Computed values

Task: estimate the GGA-PBEsol result for the (10-1) surface of Ca5Sm2Rh (C2/m).
Answer: electron work function 2.73 eV

Task: estimate the r²SCAN result for the (101̄2) facet of Mo₂Ti (P3̄m1, trigonal).
Answer: electron work function 3.80 eV

Task: estimate the LDA result for the (110) facet of ZnPd₂ (I4/mmm, tetragonal).
Answer: electron work function 5.27 eV

Task: estimate the r²SCAN result for the (112) facet of Cr₃Si₄ (I4/mmm, tetragonal) (without spin polarization).
Answer: electron work function 4.23 eV

Task: estimate the r2SCAN+D4 result for the (112̄0) facet of TiSe (P6̄m2, hexagonal).
Answer: electron work function 3.77 eV

Task: estimate the r²SCAN result for the (215) facet of FeRe₂Mo₄Ta₃ (P4/mmm, tetragonal).
Answer: electron work function 4.09 eV

Q: What does r²SCAN give for the (100) facet of IrLa₄O₇ (C2/m, monoclinic)?
A: The electron work function is 1.36 eV.

Q: What does r²SCAN give for the (113) surface of TaV2P (Cmcm)?
A: The electron work function is 4.05 eV.

Task: estimate the r2SCAN+rVV10 result for the (110) surface of W2Re4B3 (Ima2).
Answer: electron work function 5.05 eV

Task: estimate the r²SCAN result for the (112̄0) facet of Be₂Ni₂Si (P3m1, trigonal) (without spin polarization).
Answer: electron work function 4.94 eV

Q: What does r²SCAN give for the (112̄0) facet of AlBe₄Pt (P6̄m2, hexagonal)?
A: The electron work function is 4.37 eV.

Task: estimate the GGA-PBEsol result for the (10-11) surface of C40 VSi2 (P6422).
Answer: electron work function 4.70 eV
As measured, VSi2 (P6222) has a work function of 3.2 eV (298 K).